## hexagonal Na3AgC2O6 in #187
PBEsol+D3 results
remark: doubtful: the cell and its end members may not have kept one structure
ΔE_mix vs. P63/mmc Na2CO3 and P63/mmc Ag2CO3: -5.958 meV per atom